Task: estimate the mBEEF result for La2CuAl (Pmm2).
Answer: near-Fermi-level density of states (DOS, window half-width ≈ 0.2 eV) 0.720 states/eV per atom and mean Fermi velocity ⟨vF⟩ 2.958 10⁵ m/s

Q: What does GGA-PBEsol give for Ga3Al2N5 (R3m) (remark: without LO-TO splitting)?
A: The highest Γ-point phonon frequency is 806 1/cm.